First-principles data

Calculations on a gain peak (mostly the scissor of CH2 bonded to two Mo and O) in the infrared difference spectrum (after less before, reacting groups only, field normal to the surface, 20 cm-1 line width) of the step OMe* → H2C=O* + H* (earlier: OMe is adsorbed alone) on clean (110) surface of molybdenum (1.1 nm² cell) with r²SCAN+rVV10 (remark: such values missed their lab check in r2SCAN+rVV10; the product may have lower forms) yield a harmonic wavenumber of 1409 cm-1.

With r²SCAN+rVV10, we obtain for a C atom (bonded to 3 H and C; one of 8 alike) of intact adsorbed Hf(NEt2)4 on a-SiO$_{2}$ (4.1 F/nm²) (coverage 0.69 per nm²) (remark: one small patch, and a learned potential made the glass; the surface is metastable, as it has a lower form) a bond length C-H of 1.09 Å, a bond length C-C of 1.53 Å and a height above the adsorbate-free surface's top heavy atom of 1.5 Å.

Calculations on vacant As site near the boundary between HfO$_{2}$ and GaAs(110) (7.1 Å into the GaAs from interface 1, the upper (110) face of GaAs against HfO2, at a site bonded to 4 Ga) with TASK (remark: one site in one model; the defect moves or rebonds away from this site; the same calculation in HSE06 missed its lab check) yield an effective correlation energy U (charge -1) of 0.57 eV and an effective correlation energy U (charge -2) of -0.55 eV.

Calculations on H atom adsorption on the (111) surface of cubic Al in #225 (unreconstructed, with the B step (close-packed, with a triangular microfacet), on the vicinal (332) surface with terraces 13.1 Å wide, one H per 8.5 Å of step, with H in the terrace's middle, in an hcp hollow, bonded to 3 Al of the terrace) with PBEsol (remark: not checked against measurements) yield an energy relative to its best terrace site of 0.16 eV.

Calculations on the recoil ejection of Mg from the surface of uncovered MgO(100) substrate (kick 25° from the outward normal at a random open azimuth to the Mg atom, which has 5 Mg-O bonds to the surface and lies 0.04 Å below the highest atom, 1.41 nm² cell at 0 K) with HSE06 on r²SCAN geometries (remark: not checked against measurements) yield a frozen-atom removal energy (to take neutral Mg far away with every atom frozen) of 11.43 eV.

With HSE06 on r²SCAN geometries, we obtain for the recoil ejection of O from the surface of HfO$_{2}$($\bar{1}$11) (monoclinic, fluorinated, 18.3 F/nm²) (kick along the outward normal to the O atom, which has 4 O-Hf bonds to the surface and lies 2.94 Å below the highest atom, 1.31 nm² cell at 0 K) (remark: not checked against measurements) a frozen-atom removal energy (to take neutral O far away with every atom frozen) of 9.24 eV.

With r²SCAN+rVV10, we obtain for layered hexagonal (held flat) AlN with Mg on 4.17% of the cation sites and Ge on 4.17% of the cation sites (stress-free, one quasi-random Al44Mg2Ge2N48 cell) a mean Bader charge of Al of 2.53 e, a mean Bader charge of Mg of 1.71 e, a mean Bader charge of Ge of 2.16 e and a mean Bader charge of N of -2.48 e.

With rev-vdW-DF2, we obtain for the band of the rock of NH2 bonded to Si (2 modes per cell) at the reacting site after the step N-H* + SiMe3(NMe2) → N-SiMe3* + HNMe2 on Si(100)-(2×1):H,NH$_{2}$ (one of each per dimer, NH$_{2}$ at the same end of every dimer in a row) (1.2 nm² cell) (remark: the product may have lower forms) a harmonic wavenumber (intensity-weighted mean) of 852 cm-1.

Calculations on the reaction AlH(CH3)2* → AlH(CH3)* + CH3* on Al-terminated RuAl(100) precovered with 13.0 F per nm² (1.07 nm² cell) with optB88-vdW//rev-vdW-DF2 (remark: the same calculation in rev-vdW-DF2 missed its lab check on clean surfaces' barriers; the barrier may be too high, as the path starts above the reactants' lowest state; the saddle has no imaginary mode on a rigid slab; the surface itself rearranges; the layer rearranges into a higher form than its reference, and a lower one may exist; any barrier to entering the layer is left out; the saddle is mainly another motion than the bond's breaking) yield an energy of the transition state relative to the gas-phase reactant of -0.57 eV.

Calculations on Ge on Al's site next to La on Al's site in alpha-Al2O3 in R-3c (in its lowest form at each charge) with HSE06 (remark: not checked against measurements) yield a change in formation energy at a hydrostatic volume change of -1.5% (charge +1, Fermi level at the valence band top) of 467 meV, a change in formation energy at a hydrostatic volume change of +1.5% (charge +1, Fermi level at the valence band top) of -454 meV, a change in formation energy at -2% biaxial strain in the (001) plane (charge +1, Fermi level at the valence band top) of 1384 meV, a change in formation energy at +2% biaxial strain in the (001) plane (charge +1, Fermi level at the valence band top) of -1066 meV, a change in formation energy at -1% strain under uniaxial stress along [100] in the most favourable orientation (charge +1, Fermi level at the valence band top) of 236 meV and a change in formation energy at +1% strain under uniaxial stress along [100] in the most favourable orientation (charge +1, Fermi level at the valence band top) of -193 meV.

Calculations on mixed H/Cl-terminated Ge(100)-(2×1), made from the one-H-per-dimer-atom surface by replacing 3.1 H per nm² with Cl (1.28 nm² cell) with r²SCAN+rVV10 (remark: from a provisional projection) yield a mean Cl-Ge ICOHP (added Cl bonded to 1 Ge) of -6.21 eV and a mean Cl-Ge bond order ICOBI (added Cl bonded to 1 Ge) of 0.87.

With PBEsol, we obtain for substitutional Co on the Al site at the Σ3 (111)[1$\bar{1}$0] symmetric tilt grain boundary of CsCl-type IrAl (one solute atom per 0.62 nm²) (remark: not checked against measurements; the fracture surfaces are metastable) a Rice-Wang change in the work of separation per solute atom (negative if embrittling) (solute left where the cleavage finds it) of 0.52 eV.

Calculations on the surface step with line direction [001] on the (110) plane of cubic Ir in #225 (unreconstructed, one layer high, from the vicinal (650) surface with terraces 14.9 Å wide, mean over the Ir atoms with 7 neighbours within 3.25 Å) with PBEsol yield an outward displacement from the bulk site (normal to the vicinal surface) of -0.14 Å, a mean change in its bond lengths from the bulk of -2.5 % and a centre of its occupied d states (relative to the Fermi level) of -2.98 eV.

With r²SCAN+rVV10, we obtain for perovskite BaZrO3 with 1 La for Ba and 1 Na for Ba in 8 formula units (lowest arrangement found, stress-free, space group P-4m2) (remark: not checked against measurements) a mean bond length of Ba of 2.899 Å, a shortest bond of Ba of 2.723 Å, an effective coordination number of Ba of 10.8, a largest displacement of Ba from its ideal site of 0.04 Å, a mean bond length of Na of 2.819 Å and a shortest bond of Na of 2.647 Å.

Calculations on gaseous GaH2Et (name: ethyldihydridogallium) with binary-encounter-Bethe (BEB) theory on G0W0 levels//ωB97X-D3(BJ) (remark: not checked against measurements) yield an electron-impact ionization rate coefficient (Maxwellian electrons, kT = 2 eV) of 2.4e-16 m³/s, an electron-impact ionization rate coefficient (Maxwellian electrons, kT = 3 eV) of 2.1e-15 m³/s, an electron-impact ionization rate coefficient (Maxwellian electrons, kT = 5 eV) of 1.4e-14 m³/s and an electron-impact ionization rate coefficient (Maxwellian electrons, kT = 10 eV) of 7.2e-14 m³/s.

With r²SCAN+rVV10 on r²SCAN geometries, we obtain for Sn_i in amorphous Ta$_{3}$N$_{5}$ (charge +2, Fermi level at mid-gap, mean over cells' lowest sites) (remark: not checked against measurements; a learned potential made the glass) a solution energy (against bulk Sn) of -1.03 eV and a solution energy (against a free Sn atom) of -4.42 eV.

With RPBE on rescaled r²SCAN geometries, we obtain for an extra C atom in amorphous Ti35Si22N43 (in one cell, at the most stable site, with nearby atoms Si 1.85, Si 1.85, Si 1.86, Si 1.88 Å away, without zero-point energy) (remark: not checked against measurements; a most stable site has a host atom moved to another place, and a lower one may have been missed; a learned potential made the glass) a solution energy at the most stable site (per atom, from diamond) of -0.01 eV.

With PBEsol, we obtain for Si diffusion along the coincidence interface of Cu(111) with bcc Ta(110) (matched at 14:10 surface cells, rotated by 10.2°, Ta strained by 3.1% and -2.7%) (remark: the same calculation in r2SCAN missed its lab check; an idealized interface; may depend on the cell's width) a migration barrier of the pair of substitutional Si and a vacancy on Cu sites (along [-101]) of 1.07 eV and a migration barrier of the pair of substitutional Si and a vacancy on Cu sites (along [1-21]) of 1.07 eV.

With DD-r²SCAN, we obtain for a B–Li defect pair (B$_{Be}$–Li$_{Be}$) in wurtzite BeO in #186 (in its lowest form at each charge) (remark: not checked against measurements) a transition level above valence band (+1/0) of 1.44 eV, a pressure coefficient of the transition level's height above the valence band (+1/0) of -8 meV/GPa and a pressure coefficient of the transition level's depth below the conduction band (+1/0) of 59 meV/GPa.

Calculations on an O atom (bonded to 2 Ga and 1 Zn; 3.92 Å from the defect) at an O vacancy holding two H (charge 0; as two H on metals; the missing O was bonded to 2 Ga and 1 Zn; nearest metals Ga at 1.7 Å, Ga at 1.9 Å, Zn at 2.0 Å, Zn at 3.0 Å and Ga at 3.1 Å) in amorphous GaZnO_x (Ga/Zn = 2/1) with HSE06 on r²SCAN geometries (remark: such values missed their lab check; a learned potential made the glass) yield a quadrupole coupling C_Q of ¹⁷O of 3.34 MHz.

With HSE06 ΔSCF on r²SCAN+rVV10 geometries, we obtain for a C atom (bonded to 3 H and C) of intact adsorbed acetic acid on amorphous Ta$_{2}$O$_{5}$ with 4.7 OH groups/nm² (coverage 0.79 per nm²) (remark: not checked against measurements; one small patch, and a learned potential made the glass; the surface is metastable, as it has a lower form; at best metastable, as a reacted form is lower) a core-level C 1s binding-energy shift (relative to C bonded to 3 H and C in gaseous AcOH) of -1.04 eV.

With LAK on r²SCAN geometries, we obtain for an O atom (neighbours Ga at 1.82 Å (which has 4 O), Ga at 1.94 Å (4 O), Ga at 1.94 Å (5 O); H at 2.29 Å; 2.29 Å from the defect) at an O vacancy with one H 2.2 Å away (charge -1; as H on metal; the missing O was bonded to 2 Ga and 1 Zn; the metals nearest to the vacant site are Ga at 1.4 Å, Ga at 1.6 Å, Zn at 2.4 Å, Ga at 2.7 Å and Zn at 3.1 Å) in amorphous GaZnO_x (Ga/Zn = 5/1) (remark: such values missed their lab check; a learned potential made the glass; metals trap two of the electrons) a quadrupole coupling C_Q of ¹⁷O of 5.09 MHz and a field-gradient asymmetry η of 0.38.

With HSE06, we obtain for Al on Ga's site next to Li on Ga's site in wurtzite GaN in P63mc (charge -1, spin 1/2, about C1 symmetry, nucleus: Ga with 4 N at 1.93 to 1.96 Å, 1.94 Å from the atom with the most spin, the lower in isotropic coupling's size of 2 such) (remark: the isotropic part lacks core polarization) an isotropic ⁶⁹Ga hyperfine coupling a of -93.2 MHz and an axial ⁶⁹Ga hyperfine coupling b (A∥ = a + 2b) of 0.37 MHz.

Calculations on the model's 11 O atoms bonded to two Hf and one Zn in the amorphous HfO2 in a stack of amorphous HfO$_{2}$ film on amorphous InGaZn$_{4}$O$_{7}$ with PBEsol on HSE06 geometries (remark: atoms' shifts narrowly missed their lab check; one small model of the interface) yield a mean initial-state O 1s binding-energy shift (relative to the mean line inside the amorphous HfO2) of -0.01 eV, a lowest initial-state O 1s binding-energy shift (relative to the mean line inside the amorphous HfO2) of -0.69 eV and a highest initial-state O 1s binding-energy shift (relative to the mean line inside the amorphous HfO2) of 0.36 eV.

Calculations on the ligand-exchange pathway from BBr$_{3}$ + TiCl$_{4}$ to BBr$_{2}$Cl + TiBrCl$_{3}$ in the gas phase with transition-state theory with Eckart tunneling on CCSD(T)//ωB97X-D3(BJ) (remark: not checked against measurements; its basis overbinds saddles with such heavy atoms, so the barrier is probably too low) yield a log10 of the rate constant in cm³ molecule⁻¹ s⁻¹ (100 °C, high-pressure limit) of -19.6, a log10 of the rate constant in cm³ molecule⁻¹ s⁻¹ (200 °C, high-pressure limit) of -18.6, a log10 of the rate constant in cm³ molecule⁻¹ s⁻¹ (300 °C, high-pressure limit) of -17.9 and a log10 of the rate constant in cm³ molecule⁻¹ s⁻¹ (400 °C, high-pressure limit) of -17.4.

With rev-vdW-DF2, we obtain for an adatom of carbon on the TiSi(210) surface terminated by a mixed silicon–titanium layer (axes b < c < a, 1.0 C atoms/nm², most stable site) a largest displacement of a host atom of 0.83 Å and a strain energy of the host lattice of 1.45 eV.

With harmonic transition-state theory on optB88-vdW//rev-vdW-DF2, we obtain for the reaction SiH(CH3)3* → SiH(CH3)2* + CH3* on Ru(0001) precovered with 9.8 O per nm² (1.02 nm² cell) (remark: the same calculation in rev-vdW-DF2 missed its lab check on clean surfaces' barriers; the barrier may be too high, as the path starts above the reactants' lowest state; the layer rearranges into a higher form than its reference, and a lower one may exist; DFT didn't follow the whole path; may be too fast, as any rise to the separated fragments isn't counted) a log10 of the forward rate constant in s⁻¹ (200 °C) of -7.3, a log10 of the forward rate constant in s⁻¹ (300 °C) of -4.2 and a log10 of the forward rate constant in s⁻¹ (400 °C) of -2.0.

With RPBE, we obtain for diffusion of Ni along the coincidence interface between Rh(111) and Ti-terminated TiN(111) (matched at 16:13 surface cells, rotated by 13.9°, TiN strained by -0.4% and -0.4%) (remark: the same calculation in r2SCAN missed its lab check; an idealized interface; metastable, as the host can rebuild around the defect) a segregation energy from its most stable site in bulk Rh (negative if bound) of -0.14 eV.

With r²SCAN-D4/SMD//B3LYP-D4, we obtain for the aqueous oxidation of the Si-H bond of Si-H at a corner of a ten-atom cage cut from silicon and capped with H, as on a (111) face (a cluster model of silicon) by peracetic acid with HF (3 further explicit waters, etchant at 1 mol/L, its parts already together, one-step oxidation) (remark: this method missed its lab check) a Gibbs energy of the reactant complex relative to the separated reactants (25 °C) of 27.3 kJ/mol, a Gibbs energy of the transition state relative to the separated reactants (Si-O forms, H-O forms, Si-H breaks, O-O breaks and 2 H transfers, 25 °C) of 84.7 kJ/mol and a Gibbs energy of the product complex relative to the separated reactants (25 °C) of -376.8 kJ/mol.

With PBEsol, we obtain for a freestanding [100]-oriented nanowire, 1 nm in diameter, of cubic Co in #225 (26 atoms per repeat, 300 K, current along the wire, by projection on atomic spheres) (remark: a lower magnetic state may have been missed) a share of the ballistic conductance (on the undercoordinated atoms) of 71.0 %.

Calculations on a Mg–O defect pair (Mg$_{C}$–O$_{C}$) in cubic C in #227 (charge -1, spin 1/2, about Cs symmetry, nucleus: C with 4 C at 1.53 to 1.54 Å, 3.7 Å from the atom with the most spin, mean of 2 alike) with HSE06 yield an isotropic ¹³C hyperfine coupling a of 11.9 MHz, an axial ¹³C hyperfine coupling b (A∥ = a + 2b) of 1.46 MHz, a net spin on the atom (in its Voronoi cell) of 0.010 electrons, a net s spin on the atom (in its PAW sphere) of 0.002 electrons and a net p spin on the atom (in its PAW sphere) of 0.006 electrons.

Calculations on polar o-ZrO$_{2}$ with 12.5% of the cations replaced by Pr and 3.12% of the O sites left vacant as compensation (stress-free, one quasi-random Zr28Pr4O62 cell, single domain, axis 1 the long one and 3 along the polarization as counted from fluorite) with PBEsol (remark: not checked against measurements; the polar phase is strongly distorted) yield a piezoelectric constant d33 of 0.3 pm/V, a piezoelectric constant d31 of 1.5 pm/V, a piezoelectric constant d32 of -1.9 pm/V, a piezoelectric constant d15 of 4.5 pm/V, a piezoelectric constant d24 of 14.3 pm/V and a piezoelectric constant d33,f of a clamped film (along c) of -0.03 pm/V.